Within DFT (r2SCAN), near-interface C_O in an a-SiO2/a-InGaZnO4 stack (6.7 Å from interface 2 on the amorphous InGaZnO4 side) (remark: one site in one model; shallow levels aren't counted; includes a wider rearrangement of the stack; its depth differs with its charge) is found to have a stable charge across the gap of amorphous InGaZnO4 of 6 e. Within HISS, C substituting for O, with H added, near the a-HfO2/a-InGaZnO4 interface (6.1 Å from interface 1 on the amorphous InGaZnO4 side) (remark: one site in one model; shallow levels aren't counted; the passivant doesn't stay bonded at the defect; includes a wider rearrangement of the stack; its depth differs with its charge) is found to have a stable charge across the gap of amorphous InGaZnO4 of 7 e. Si on Al's site near the interface of amorphous Al2O3 on amorphous InGaZnO4 (0.9 Å into the amorphous Al2O3 from interface 1) was studied in HISS (remark: one site in one model; shallow levels aren't counted), where its stable charge across the gap of amorphous InGaZnO4 equals 1 e.